| compound | symmetry | method | remark | mixing energy relative to InVO<sub>4</sub> and GaVO<sub>4</sub> in the P2/c structure [meV per atom] |
|---|---|---|---|---|
| InGaV<sub>2</sub>O<sub>8</sub> | P2, No. 3 | PBEsol+U | doubtful: it includes the strain energy of another functional's geometry | 15.38 |